Computed values

When cubic inverse perovskite Ba<sub>3</sub>SnN is calculated with optB86b-vdW, the density of states within about 0.4 eV of the Fermi level is 1.181 states/eV per atom.